First-principles data

Q: What does PET-OMAD-S (machine-learned potential) give for AuAgC4N4 (P2/c) (remark: doubtful: it relaxed to a cell whose proportions differ from the given one's by over 8%)?
A: The softest optical mode frequency at q = 0 (negative if unstable) is 35.76 cm^-1.

Q: What does PBEsol0 give for ordered HgSe0.8Te0.2 (R3m) (remark: doubtful: the k-mesh, or the interpolation on it, may be too coarse)?
A: The calculated band gap is 0.26 eV.

Q: What does OFR2 give for PbCdSTe (R3m) (remark: doubtful: the gap is so narrow that the bands may be inverted)?
A: The electron band mass is 0.18 mₑ.

Task: estimate the r2SCAN result for LuInPbCl6 (P312) (remark: doubtful).
Answer: orientationally averaged effective hole mass (harmonic average) 1.965 mₑ

Task: estimate the HISS result for ordered Nb2MoSi1.5Ge0.5 (Cm).
Answer: density of states within about 0.4 eV of the Fermi energy 0.442 states/eV per atom

Q: What does HSE06+D3 give for W2MoSe4Te2 (P3m1) (biaxially strained by +1.5% in the (0001) plane, cell otherwise fixed)?
A: The calculated band gap is 1.15 eV.

Q: What does PBEsol give for Pb2Cd3S4Se (R3m)?
A: The orientationally averaged effective hole mass (harmonic average) is 0.387 mₑ.

Q: What does SevenNet-0 (machine-learned potential) give for SnGeSi10 (P3m1)?
A: The elastic stiffness constant C44 is 33.66 GPa, the Hill-averaged Poisson ratio is 0.294, the calculated Vickers hardness (empirical relation) is 5.512 GPa, the longitudinal acoustic velocity (polycrystalline average) is 6.423 km s⁻¹, the S-wave velocity of the polycrystalline material is 3.472 km s⁻¹ and the Debye temperature (elastic) is 414.4 K.